Computed values

Crystal & Space group & Case & Theory & Remark & Result \\
\hline
α-quartz SiO2(10-10) with 7.6 vicinal silanols per nm² & - & surface O atom (bonded to 2 Si; 1.6 Å below the surface's top heavy atom; one of 5 alike) & HSE06 ΔSCF on r2SCAN+rVV10 geometries & its lab check passed, but had no case like this & oxygen 1s ionisation energy referred to the vacuum level and calibrated against one measured line 538.38 eV; O 1s core-level shift with respect to the substrate line 0.30 eV \\
(-111) facet of monoclinic HfO2 hydroxylated to 2.3 terminal and 2.3 bridging OH sites per nm² & - & band of the bend of OH bonded to Hf (mixed with the torsion of OH bonded to Hf; the higher in wavenumber of 2 such; one mode per cell) at the reacting site after the step Mo(CO)6 → Mo(CO)5* + CO, cell area 1.3 nm² & PBEsol & not checked against measurements; the product may have lower forms & IR intensity per cell with the field normal to the surface 8.3 km/mol \\
IGZO & P2/m, monoclinic & tungsten-on-indium substitution complexed with an indium vacancy defect, Ga and Zn ordered in rows, charge 0, on the In site with 6 O at 2.15 to 2.21 Å and the In site with 6 O at 2.17 to 2.23 Å, atom: In with 6 O at 2.06 to 2.43 Å, 3.3 Å from the defect & PBEsol ΔSCF on r2SCAN geometries & such values missed their lab check, which had only other elements & In 3d BE shift referenced to the same crystallographic site in the pristine host 0.36 eV; In 3d BE shift referenced to the mean over In sites in the pristine host 0.38 eV \\
aqueous conversion of [Cu(C2O4)(OH)]²⁻ (linear, singlet, ligand bound by 1 carboxyl O) to [Cu(C2O4)(OH)]²⁻ (T-shaped, singlet, ligand bound by 2 carboxyl O) & - & ligand, in any protonation state: oxalate & ωB97M-V/SMD//B3LYP-D4 with no outer waters & not checked against measurements & standard-state Gibbs free energy change (25 °C) 1.4 kJ/mol \\
reactant complex of the gas-phase reaction HfCpCl3 + SiH(NH2)3 → HfHCl3 + Si(NH2)3(cyclo[CHCHCHCHCH]) & - & singlet; second reactant: a molecular model of a hydride on nitride; surface modeled: silicon nitride & ωB97X-D3(BJ) & - & silicon–carbon distance for the bond that the reaction forms 4.33 Å; silicon-carbon bond order from Mayer analysis for the bond that the reaction forms 0.00 \\
bare Mo(110) & - & Cl atom (bonded to Ti, and to Mo of the surface; one of 2 alike) of intact adsorbed TiCl4, coverage 0.89 per nm² & r2SCAN ΔSCF on r2SCAN+rVV10 geometries & not checked against measurements; partly dissociated, with a bond stretched by over 18%; at best metastable, as a reacted form is lower & Cl 2p3/2 binding energy shift relative to Cl bonded to Ti in gas-phase TiCl4 (work function of the adsorbate-free surface added) -2.47 eV; Cl 2p3/2 XPS shift due to initial-state effects, relative to Ti-bound Cl in TiCl4 vapor, after adding the work function of the surface without adsorbate -0.09 eV; Cl 2p3/2 core-level shift minus its initial-state part, both relative to Cl bonded to Ti in gas-phase TiCl4 and with the adsorbate-free surface work function added -2.38 eV \\
self-trapped holes (a peroxide at charge +2) in amorphous In-Ga oxide (In:Ga = 1:5) & - & on atoms within a few Å of an O site at the top of the valence band, originally bonded to Ga at 1.82 Å, Ga at 2.07 Å, In at 2.08 Å, Fermi level at the conduction band minimum, against the perfect film & HSE06 & a learned potential made the glass; not checked against measurements, and a related check on crystals missed; a single hole may be bound too weakly; one site in one model; a lower form of another sort isn't counted & formation energy in charge state +1 2.43 eV \\
polar orthorhombic (Pca21) ZrO2 with Sr on 3.12% of the cation sites and compensating vacancies on 1.56% of the O sites & - & clamped to the polar phase's (111) plane at +2% biaxial strain, in its own lowest orientation, one quasi-random Zr31SrO63 cell & r2SCAN & not checked against measurements & film energy relative to the polar orthorhombic phase (Pca2_1) film 0.0 meV per formula unit \\
clean (110) surface of RuAl & - & Cl atom (bonded to Al and 2 Ru of the surface) of reacted SiCl2 (split into ClSi (on Al and Ru) and Cl (on Al and Ru)), coverage 1.00 × 10¹⁴ cm⁻² & r2SCAN+rVV10 & other products may be lower & adsorbate–surface Cl–Al bond length 2.43 Å; shortest Cl–Ru bond length to the surface 2.47 Å; length of the longest bond from chlorine to surface ruthenium 2.48 Å; height relative to the topmost heavy atom of the surface before adsorption 1.9 Å \\
amorphous Al2O3 with 7.2 OH per nm² & - & N atom (bonded to 2 C and Si, and to Al of the surface) of intact adsorbed SiMe2(NMe2)2, coverage 0.90 per nm² & r2SCAN+rVV10 & one small patch, and a learned potential made the glass; the surface is metastable, as it has a lower form & bond length d(N-C) 1.50 Å; bond length d(N-Si) 1.83 Å; adsorbate–surface N–Al bond length 2.14 Å; height relative to the topmost heavy atom of the surface before adsorption 0.3 Å \\
CH3C(CH3)O adsorbed on Si-terminated C54-TiSi2(111) & - & - & rev-vdW-DF2 & this method missed its lab check on binding energies & adsorption free energy in the harmonic approximation at 200 °C and 10 Pa 0.28 eV; adsorption free energy in the harmonic approximation at 300 °C and 10 Pa 0.57 eV; adsorption free energy in the harmonic approximation at 400 °C and 10 Pa 0.86 eV \\
RuSi & Pm-3m & Ge on Ru's site & RPBE + defect scattering theory & not checked against measurements & residual resistivity increase per at.% of defects, dilute limit 4.89 μΩ cm per at.% \\
CF3CO adsorbed on Rh(111) precovered with 4.0 CO per nm² & - & 1.01 nm² cell & RPBE//rev-vdW-DF2 & the same calculation in rev-vdW-DF2 missed its lab check on clean surfaces & ΔE_form (ref. H2O(g), CH4(g), HF(g), H2(g)) 5.32 eV; adsorption energy difference from the bare surface (positive if weaker) 0.22 eV \\
Si0.5Ge0.5(100)-(2×1), with one F on each dimer atom & - & etch step (*Ge)2(*SiF)GeF + HF(g) → (*Ge)(*SiF)GeF2 + *GeH (HF breaking the Ge-Ge back bond), 1.22 nm² cell & RPBE//r2SCAN+rVV10 & not checked against measurements; one random arrangement of the alloy & E_ads of the reactant prior to reaction (more negative = stronger binding) -0.13 eV; energy of reaction, separated reactants to product 0.49 eV \\
Li4Ba3Bi4 & Immm & r2SCAN structure, axes a < b < c & r2SCAN+SOC & without dispersion, so weakly bound layers or chains may lie too far apart & ⟨vF⟩ 4.46 ×10⁵ m/s \\
elementary step NH3(ads) + I(ads) → NH2(ads) + HI(ads) on the Al-terminated (110) surface of Al3Ti & - & - & RPBE//rev-vdW-DF2 & not checked against measurements & reaction energy with each species adsorbed separately 1.12 eV \\